| Compound | Case | Theory | Remark | Result |
|---|---|---|---|---|
| hydroxylated monoclinic ZrO2(-111), with 4.5 bridging OH per nm², carrying the product of Ru(chd)(CO)3 → Ru(chd)(CO)2* + CO | reaction Ru(chd)(CO)2* + H2 → Ru(chd)(CO)2(H2) (which leaves the surface), 1.33 nm² cell | rev-vdW-DF2//r2SCAN+rVV10 | not checked against measurements | activation energy from the adsorbed state 0.74 eV; energy of the transition state with respect to the separated reactants 0.64 eV; ΔEr for forming the adsorbed products from the non-interacting reactants 0.18 eV; reaction energy between isolated reactants and isolated products 0.73 eV; product desorption energy 0.55 eV |
| a-HfO2 (6.7 OH/nm²) | reaction O-H* + Si(nPr)Cl3 → O-Si(nPr)Cl2* + HCl (Si(nPr)Cl3 = trichloro(propyl)silane), 1.19 nm² cell | r2SCAN+rVV10 | this method missed its lab check on barriers; a higher saddle may lie on the way; includes a rearrangement of the surface; one patch of a glass that a learned potential made; other bonds change too; the saddle may be that of another motion | activation energy from the adsorbed state 0.42 eV |
| amorphous Si3N4 with 4.3 NH2 and 4.3 NH per nm², carrying the product of N-H* + CoCp2 → N-Co(C5H5)* + CpH | reaction Co(C5H5)* + H2 → CoH(C5H5)* + H* (with that H on an atom that held the fragment), 1.16 nm² cell | ωB97M-V//r2SCAN+rVV10 | not checked against measurements; a bond of the adsorbed molecule is much longer than in the gas; includes a rearrangement of the surface; its edge-sharing tetrahedra may be unusually reactive; one patch of a glass that a learned potential made; the precursor's own reaction is doubtful; the reference surface relaxed to a lower form; the slab has a lower form | activation energy from the adsorbed state 0.73 eV |
| bare TiC(100) | reaction RuO4 → RuO2* + O* + O*, 1.21 nm² cell | optB88-vdW//r2SCAN+rVV10 | r2SCAN+rVV10 missed its lab check on barriers; a structure isn't fully relaxed; its electronic state is in doubt; the path was followed in a higher electronic state | activation energy from the adsorbed state 1.06 eV; energy of the transition state with respect to the separated reactants -3.07 eV; largest barrier from a minimum on the path itself 1.33 eV |
| methylated amorphous SiO2 with 2.8 × 10¹⁴ Si-CH3/cm² and 1.4 × 10¹⁴ OH/cm² (SiOCH model) | reaction C3H9Si* + HNMe2 → C5H15NSi + H* (HNMe2 = dimethylamine) at a full inhibitor layer of (dimethylamino)trimethylsilane (bound by SiMe3(NMe2) + H* → SiC3H9* + C2H7N; 0.7 per nm²), 1.45 nm² cell | rev-vdW-DF2//r2SCAN+rVV10 | r2SCAN+rVV10 missed its lab check on layers' densities and losses; a higher saddle may lie on the way; one patch of a glass that a learned potential made; the slab may have a lower form | activation energy from the adsorbed state 0.99 eV; energy of the transition state with respect to the separated reactants 0.67 eV |
| disordered RuO2 layer on Ru(0001), with 3.8 OH per nm² (a model of ruthenium's native oxide) | reaction AlMe2(OiPr) → AlMe(OiPr)* + Me* (AlMe2(OiPr) = isopropoxodimethylaluminium), 1.57 nm² cell | RPBE//r2SCAN+rVV10 | r2SCAN+rVV10 missed its lab check on barriers; a higher saddle may lie on the way; a lower, reacted state exists; a structure isn't fully relaxed; its electronic state is in doubt; one patch of a glass that a learned potential made; the adsorbed molecule has a nearly broken bond; the reference surface relaxed to a lower form | activation energy from the adsorbed state 0.09 eV |
| clean TiN(100) | reaction C4H10O3P* + H2O → BuPO3H2 + OH* at a full inhibitor layer of butylphosphonic acid (bound by BuPO3H2 → PC4H10O3* + ½ H2; 5.6 per nm²), 1.78 nm² cell | optB88-vdW//r2SCAN+rVV10 | r2SCAN+rVV10 missed its lab check on layers' densities and losses; a higher saddle may lie on the way; its electronic state is in doubt | activation energy from the adsorbed state 1.77 eV |
| bare TiSi2 (C54) (001) | reaction C2H3O2* + H2 → AcOH + H* at a full inhibitor layer of acetic acid (bound by AcOH → C2H3O2* + H*; 3.2 per nm²), 1.57 nm² cell | rev-vdW-DF2//r2SCAN+rVV10 | r2SCAN+rVV10 missed its lab check on layers' densities and losses; other bonds change too; the saddle covers only part of the step; the slab has a lower form | activation energy from the adsorbed state 0.89 eV; energy of the transition state with respect to the separated reactants 0.79 eV; largest barrier from a minimum on the path itself 0.89 eV |